rev-vdW-DF2 gives CH3C(N)NH2 adsorbed on Co(0001) (remark: this method missed its lab check) a formation energy (against CH4(g), NH3(g) and H2(g)) of 1.25 eV.

r2SCAN+rVV10 gives the reaction O-H* + SiMe3(NMe2) → O-SiMe3* + HNMe2 (first ligand exchange) on amorphous SiO2 with a surface OH concentration of 4.1 per nm² (in-plane supercell area 1.45 nm²) (remark: one patch of a glass that a learned potential made; the saddle covers only a later part of the step) a Bader charge of the reacting O atom at the transition state of -1.63 e, a Bader charge of the reacting H atom at the transition state of 0.40 e, a Bader charge of the reacting Si atom at the transition state of 2.99 e and a Bader charge of the reacting N atom at the transition state of -1.18 e.

DFT (LDA) gives monoclinic (P21/c) HfO2 with Sn on 6.25% of the cation sites (stress-free, one quasi-random Hf30Sn2O64 cell) (remark: not checked against measurements) an energy relative to the polar Pca21 phase of -44.3 meV per formula unit.

ωB97X-D3(BJ) predicts that gaseous PtS⁺ (quartet, cation of: platinum monosulfide) has a Pt-S distance of 2.079 Å.

DFT (r2SCAN) gives wurtzite AlN with Ca on 16.7% of the cation sites and Ta on 8.33% of the cation sites (stress-free, one quasi-random Al36Ca8Ta4N48 cell, single domain) (remark: the same calculation in r2SCAN+rVV10 missed its lab check) a piezoelectric constant d33 of 9.7 pm/V, a piezoelectric constant d31 of -3.9 pm/V, a piezoelectric constant d15 of -4.4 pm/V and a piezoelectric constant d33,f of a clamped film (along c) of 6.28 pm/V.

B2GP-PLYP-D3(BJ)//ωB97X-D3(BJ) gives the reaction TeBr4(g) + e⁻ → TeBr3⁺(g) + Br⁻(g) + e⁻ (remark: not checked against measurements) a thermochemical threshold energy at 0 K of 6.14 eV.

scalar-relativistic ωB97M-V predicts that a single gas-phase pair of neutral Cl and Ga atoms (head-on approach along the lowest potential curve found, at the stated c.m. energy) (remark: not checked against measurements) has a distance of closest approach (at 1 eV) of 1.599 Å, a distance of closest approach (at 3 eV) of 1.541 Å, a distance of closest approach (at 10 eV) of 1.408 Å, a distance of closest approach (at 30 eV) of 1.213 Å, a distance of closest approach (at 100 eV) of 0.942 Å and a distance of closest approach (at 300 eV) of 0.710 Å.

r2SCAN molecular dynamics predicts that one impact of a neutral 5 eV F atom on clean (110) surface of molybdenum (θi = 0° from the normal, aim point 0.1 Å off the topmost Mo, impact parameter b = 0.10 Å (top Mo) and 1.47 Å (Mo, 2.1 Å deep), T_slab = 0 K, depth = 0 at the topmost host atom, positive downward) (remark: the total energy wasn't well conserved; one trajectory, not a mean) has a gain in potential energy (at 1.1 fs) of -2.26 eV, a gain in potential energy (at 8.1 fs) of -3.71 eV, a gain in potential energy (at 14.6 fs) of -4.29 eV, a gain in potential energy (at 21.1 fs) of 4.09 eV, a gain in potential energy (at 26.3 fs) of -3.60 eV and a gain in potential energy (at 34.7 fs) of -2.91 eV.

rev-vdW-DF2 predicts that NH2 adsorbed on Ru(0001) precovered with 0.6 cymene per nm² (1.59 nm² cell, cymene: p-cymene) has a net Bader charge on the adsorbate of -0.34 e, a work function change on adsorption of -0.21 eV and a highest harmonic wavenumber of the adsorbate of 3405 cm-1.

HISS predicts that a substitutional Sb dopant next to a N interstitial defect in elemental silicon (total magnetization (μB): 1 for q = +1, 0 for q = 0) (remark: such values missed their lab check) has a relaxation energy (charge +1, from the geometry of charge 0) of 0.47 eV, a Huang Rhys factor (charge +1, from the geometry of charge 0) of 33, an effective phonon energy (charge +1, along the +1/0 configuration coordinate) of 14 meV, a relaxation energy (charge 0, from the geometry of charge +1) of 0.59 eV, a Huang Rhys factor (charge 0, from the geometry of charge +1) of 23 and an effective phonon energy (charge 0, along the +1/0 configuration coordinate) of 26 meV.

ωB97X-D3(BJ) gives gaseous SiFBr3⁺ (doublet, cation of: tribromofluorosilane) a lowest Hirshfeld spin population on one Br atom of 0.00 and a highest Hirshfeld spin population on one Br atom of 0.50.

CCSD(T)//ωB97X-D3(BJ) predicts that dissociative electron ionisation of an isolated CFBr2I molecule into CFBr2⁺, atomic iodine and 2 outgoing electrons has a thermochemical threshold energy at 0 K of 9.86 eV.

ωB97X-D3(BJ) predicts that gaseous Rh(CO)(PMe3) (name: carbonyl(trimethylphosphine)rhodium) has a Hirshfeld charge on the Rh atom of -0.10 e, a Hirshfeld charge on the carbonyl ligand of -0.11 e, a Hirshfeld charge on the trimethylphosphine ligand of 0.21 e, a Hirshfeld spin population on the Rh atom of 1.02, a Hirshfeld spin population on the carbonyl ligand of -0.03 and a Hirshfeld spin population on the trimethylphosphine ligand of 0.01.

transition-state theory with Eckart tunneling on CCSD(T)//ωB97X-D3(BJ) predicts that the gas-phase reaction NH3 + SiH(NH2)3 → H2 + Si(NH2)4 (second reactant: a molecular model of a hydride on nitride; surface modeled: silicon nitride) (remark: not checked against measurements) has a log10 of the rate constant in cm³ molecule⁻¹ s⁻¹ (100 °C, high-pressure limit) of -34.4, a log10 of the rate constant in cm³ molecule⁻¹ s⁻¹ (200 °C, high-pressure limit) of -30.2, a log10 of the rate constant in cm³ molecule⁻¹ s⁻¹ (300 °C, high-pressure limit) of -27.4 and a log10 of the rate constant in cm³ molecule⁻¹ s⁻¹ (400 °C, high-pressure limit) of -25.4.

DD-PBE0 predicts that interstitial Cl in amorphous In-Zn oxide (In:Zn = 1:2) (at a site where it rests at charge -1 as a chloride ion, with Cl bonded to Zn at 2.60 Å, In at 2.64 Å, Zn at 2.69 Å, Zn at 2.77 Å, Fermi level at the conduction band minimum, against ½Cl2) (remark: a learned potential made the glass; not checked against measurements; one site in one model) has a formation energy (charge -1) of -0.89 eV.

rev-vdW-DF2 gives Rh_6 on clean GaN(10-10) (unreacted adsorbed state) (remark: the same calculation in r2SCAN+rVV10 missed its lab check; a larger cell may hold a lower, longer shape; the flat form isn't level) an energy of the heaped or upright form less the flat-lying form of 0.35 eV.

r2SCAN+rVV10 gives the reaction Si-CH3 + H2S → Si-SH + CH4 of one molecule with one Si-CH3 bond in methylated silica glass (SiCOH) with three Si atoms for every two methyl groups (simulation cell Si27C18O45H54) (single representative site before gas exposure, Si-C length 1.85 Å, attacked Si coordination 3 O + 1 C, leaving C coordination 3 H + 1 Si, angles at C of 108, 112 and 113 deg to the bond) (remark: the glass is a bond-switching model) a Bader charge of the attacked Si of 3.15 e and a Bader charge of the leaving C of -0.79 e.

ωB97X-D3(BJ) gives gaseous NiBr(NH2) (name: amidobromonickel) a zero-point energy of 0.691 eV, a lowest harmonic wavenumber of 86 cm-1 and a highest harmonic wavenumber of 3660 cm-1.

RPBE predicts that a single Cu vacancy on CuAl(20-1) (C2/m phase, Al/Cu termination) (ideal cut, cell with β = 125°) (remark: the same calculation in r2SCAN missed its lab check on pure metals' adatoms; a lower path may exist; a lower form of the defect may exist; another, rearranged cut of this plane is lower; this ideal face wouldn't be stable in equilibrium) has a migration barrier (along [0-10]) of 1.04 eV, an activation energy of diffusion, formation plus migration (along [0-10], stoichiometric crystal at 300 °C) of 1.29 eV, a migration barrier (across [0-10]) of 1.17 eV and an activation energy of diffusion, formation plus migration (across [0-10], stoichiometric crystal at 300 °C) of 1.42 eV.

r2SCAN+rVV10 gives a slab model of the monoclinic ZrO2 (100) surface (P21/c, free-standing, 4 cation layers) (pristine surface) (remark: not checked against measurements) a mean bond length in cation layer 1 (counted from the surface, mean of both faces) of 2.085 Å and a mean bond length in cation layer 2 (counted from the surface, mean of both faces) of 2.140 Å.

PBEsol ΔSCF on r2SCAN geometries predicts that Al-site Sn in aluminium nitride (charge -1, atom: N with 3 Al at 1.84 to 1.87 Å and 1 Sn at 2.16 Å, 2.2 Å from the defect) (remark: such values missed their lab check) has a core-level N 1s binding-energy shift (relative to the perfect crystal) of -0.92 eV.

HISS predicts that a single Cl-for-O substitution in amorphous-phase In2O3 (at the oxygen site with four indium nearest neighbours at 2.05, 2.11, 2.20 and 2.23 Å prior to defect formation) (remark: a learned potential made the glass; not checked against measurements; one site in one model) has a reaction energy of filling the O vacancy (negative if favourable) (from ½Cl2, charge 0 when empty and +1 when filled, Fermi level at the conduction band minimum) of -1.37 eV and a reaction energy of filling the O vacancy (negative if favourable) (from ½Cl2, charge +2 when empty and +1 when filled, Fermi level at the conduction band minimum) of -1.73 eV.

r2SCAN+rVV10 predicts that AlMe adsorbed on hydroxylated α-Al2O3(0001), with 15.3 bridging OH per nm² (coverage 0.73 × 10¹⁴ cm⁻², molecular state) (remark: at best metastable, as a reacted form is lower in r2SCAN+rVV10; a bond of the surface opens) has a net Bader charge on the adsorbate of 0.32 e and a vacuum level shift on adsorption of 1.38 eV.

r2SCAN + transition-state theory predicts that hydrogen interstitial defect in amorphous In-Ga-Zn oxide of metal composition In:Ga:Zn = 1:1:2 (simulation cell of 162 atoms, sample ID 5) (remark: a learned potential made the glass; the activation energy is too high, to judge by measurements) has a log10 of the defect's diffusivity in cm²/s (charge +1, at 100 °C) of -18.7, a log10 of the defect's diffusivity in cm²/s (charge +1, at 200 °C) of -15.0, a log10 of the defect's diffusivity in cm²/s (charge +1, at 300 °C) of -12.7 and a log10 of the defect's diffusivity in cm²/s (charge +1, at 400 °C) of -11.0.

PBEsol on r2SCAN+rVV10 geometries gives perovskite SrHfO3 with 1 Si for Hf in 8 formula units (stress-free, space group R-3, pseudocubic axes a ≤ b ≤ c) (remark: this method missed its lab check) an optical permittivity along a of 4.42, an optical permittivity along b of 4.42 and an optical permittivity along c of 4.42.

r2SCAN+rVV10 predicts that one Cs atom on suspended single-layer 1H-WSe2 containing one W vacancy (at the first-order saddle point of the penetration path) has a height above the sheet's mid-plane of 0.00 Å, a Bader charge of Cs of 0.59 e, a Hirshfeld moment of Cs of 0.04 μB, a net spin moment of 1 μB, a shortest Cs-Se distance of 3.00 Å and a shortest Cs-W distance of 3.46 Å.

r2SCAN+rVV10//rev-vdW-DF2 gives Pt8Al21 (I4_1/a) a harmonic enthalpy of formation at 298 K of -0.791 eV/atom.

r2SCAN+rVV10 gives P21/c Hf0.5Zr0.5O2 with 9.38% of the cations replaced by Al and 9.38% by P (relaxed lattice parameters and positions (zero stress), one Hf13Zr13Al3P3O64 SQS, no configurational averaging) a density of 7.133 g/cm³ and an effective polar phonon frequency of 335 cm-1.

RPBE//rev-vdW-DF2 gives an adlayer of atomic O on N-terminated ε-TaN(10-11) (1.12 nm² cell) (remark: not checked against measurements; the surface itself rearranges) a mean formation energy per adsorbate (7.1 per nm², against O2(g)) of -3.48 eV and a mean formation energy per adsorbate (10.7 per nm², against O2(g)) of -3.11 eV.

a collision-limit estimate on ωB97M(2)//PBE0-D3(BJ) predicts that the gas-phase reaction Li(triaz) → Li + triaz (triaz: 1,3-diisopropyltriazenido) (remark: not checked against measurements) has a log10 of an upper bound on the high-pressure rate constant in s⁻¹ (200 °C) of -23.3, a log10 of an upper bound on the high-pressure rate constant in s⁻¹ (300 °C) of -16.2 and a log10 of an upper bound on the high-pressure rate constant in s⁻¹ (400 °C) of -11.3.

r2SCAN+rVV10 predicts that a single Zr adatom on suspended graphene containing a triple vacancy (at the first-order saddle point of the penetration path) has a distance from the sheet's mid-plane of 0.00 Å, a Bader charge of Zr of 2.09 e, a Hirshfeld moment of Zr of 0.00 μB, a net spin moment of 0 μB, a shortest Zr-C distance of 2.09 Å and a deformation energy of the sheet of 2.55 eV.

DFT (r2SCAN) predicts that Si-site Pd in beta-trisilicon tetranitride (P6_3/m) (total magnetization (μB): 1 for q = +1, 2 for q = 0) (remark: the spin is unsure; from an extrapolated curve; such values missed their lab check) has a relaxation energy (charge +1, from the geometry of charge 0) of 0.46 eV and a Huang Rhys factor (charge +1, from the geometry of charge 0) of 11.